Formula & Case & Theory & Remark & Result \\
\hline
a free-standing (101) film of 5 cation layers cut from tetragonal (P42/nmc) ZrO2 & indexed on a 3.6 × 3.6 × 5.2 Å cell, with 2 × (O replaced by NH) on each face per 45 Å² cell & r²SCAN+rVV10 & not checked against measurements; sensitive to the arrangement of H & magnitude of the difference between its faces' vacuum levels 0.00 eV; change in ionisation energy from the bare film (from the bulk band edge, mean of both faces) -0.90 eV \\
a free-standing (100) film of 6 cation layers cut from monoclinic (P21/c) HfO2 & with 1 NH3 taken up on each face per 27 Å² cell & r²SCAN on r²SCAN+rVV10 geometries & not checked against measurements; sensitive to the arrangement of H & magnitude of the difference between its faces' vacuum levels 0.00 eV \\
freestanding (100)-oriented monoclinic Hf$_{0.5}$Zr$_{0.5}$O$_2$ (P21/c) thin film with a thickness of 6 cation layers & Hf and Zr in alternate planes, with 2 NH3 taken up on each face per 27 Å² cell & r²SCAN on r²SCAN+rVV10 geometries & not checked against measurements; sensitive to the arrangement of H & magnitude of the difference between its faces' vacuum levels 0.01 eV \\
a free-standing (001) film of 10 cation layers cut from rutile (P42/mnm) TiO2 & 2×2 cell, with 12 H2O taken up on each face per 84 Å² cell & LDA on r²SCAN+rVV10 geometries & not checked against measurements; some molecules are loosely bound and turn easily; sensitive to the arrangement of H & magnitude of the difference between its faces' vacuum levels 0.03 eV \\
theta-Al$_2$O$_3$ (001) slab model (space group C2/m, 6 cation layers, no substrate) & indexed on a 11.8 × 2.9 × 5.6 Å cell, 2×1 cell, with 2 × (O replaced by NH) on each face per 34 Å² cell & r²SCAN+rVV10 & not checked against measurements; sensitive to the arrangement of H & magnitude of the difference between its faces' vacuum levels 0.00 eV; change in ionisation energy from the bare film (from the bulk band edge, mean of both faces) -1.27 eV \\
10-cation-layer free-standing (11-20) slab of hexagonal wurtzite AlN (P63mc) & with 3 H2O taken up on each face per 27 Å² cell & r²SCAN+rVV10 & not checked against measurements; sensitive to the arrangement of H & magnitude of the difference between its faces' vacuum levels 0.00 eV; change in ionisation energy from the bare film (from the bulk band edge, mean of both faces) -0.02 eV \\
(100)-cut slab of B1-MgO (Fm-3m) with 8 cationic layers and vacuum on both sides & 2×2 cell, with 2 H2O taken up on each face per 35 Å² cell & PBEsol on r²SCAN+rVV10 geometries & not checked against measurements; sensitive to the arrangement of H & magnitude of the difference between its faces' vacuum levels 0.01 eV \\
a free-standing (10-10) film of 6 cation layers cut from wurtzite (P63mc) ZnO & 2×1 cell, with 1 NH3 taken up on each face per 34 Å² cell & PBEsol on r²SCAN+rVV10 geometries & not checked against measurements; sensitive to the arrangement of H & magnitude of the difference between its faces' vacuum levels 0.02 eV \\
free-standing (010) nanosheet of β-Ga$_2$O$_3$ (C2/m) containing 10 layers of cations & indexed on a 12.2 × 3.0 × 5.8 Å cell, with 7 HF taken up on each face per 69 Å² cell & PBEsol on r²SCAN+rVV10 geometries & not checked against measurements; sensitive to the arrangement of H & magnitude of the difference between its faces' vacuum levels 0.00 eV \\
free-standing fluorite (Fm-3m) CeO$_2$(100) slab with 6 cation layers & with 4 H2O taken up on each face per 29 Å² cell & PBEsol on r²SCAN+rVV10 geometries & not checked against measurements; some molecules are loosely bound and turn easily; sensitive to the arrangement of H & magnitude of the difference between its faces' vacuum levels 0.00 eV \\